compound & symmetry & case & method & remark & result \\
\hline
TiN & Fm-3m & free-standing 1.2 nm thick (110) film, 8 atomic layers, 300 K, current along [1-10] & RPBE on rescaled r2SCAN geometries & not checked against measurements & Sharvin conductance per width G$_{Sh}$/W at a Fermi-level offset of -0.2 eV 11.7 G₀/nm; Sharvin conductance per width G$_{Sh}$/W at a Fermi-level offset of -0.1 eV 12.0 G₀/nm; Sharvin conductance per width G$_{Sh}$/W at a Fermi-level offset of +0.1 eV 11.6 G₀/nm; Sharvin conductance per width G$_{Sh}$/W at a Fermi-level offset of +0.2 eV 12.3 G₀/nm \\
TaAs & I41md & free-standing 0.69 nm thick (100) film, 4 atomic layers, 300 K, current along [010] & DFT (r2SCAN) & not checked against measurements; very sensitive to the Fermi level & ballistic conductance per unit width G/W 0.915 G₀/nm; G$_{ballistic}$/A 0.103 ×10¹⁵ S/m²; ballistic G/A as a fraction of the bulk value 2.52; (σ/τ)/(σ/τ)_bulk at equal constant τ 1.00 \\